Calculated properties

In experiments on ScBr3 (R-3), the optical gap is 3.5 eV (p to d band edge, approximate, optical absorption). r2SCAN+D3(BJ) predicts that ScBr3 (R-3) has a calculated smallest direct gap of 3.470 eV.